When UNaI<sub>6</sub> (C2) is calculated with r2SCAN+U, the C44 is 4.4 GPa, the C55 is 3.8 GPa, the C66 is 3.1 GPa, the C15 is 0.7 GPa, the C25 is 0.7 GPa and the C35 is -0.5 GPa. When Tm<sub>6</sub>IO<sub>12</sub> (R-3) is calculated with r²SCAN, the volume is 13 A^3/atom. We ran r²SCAN on NaCeOsH6 (F-43m) and found that its closest Os–H contact distance is 1.71 Å, its closest Ce–H contact distance is 2.57 Å and its closest Na–H contact distance is 2.57 Å. When SnRh<sub>2</sub>La (R-3m) is calculated with r²SCAN, the lightness (L*) is 79, the a* value is -2, the yellowness (b*) is 2 and the metric chroma C*<sub>ab</sub> is 3.